Simulation summary

1. MgSnN2 in P3m1, (11-20) surface, 8.6 Å film: PBEsol electron affinity 4.93 eV
2. ordered In₀.₆Ga₀.₄As₀.₆Sb₀.₄ (112̄0) in #160, 8.6 Å slab: r²SCAN electron affinity 3.88 eV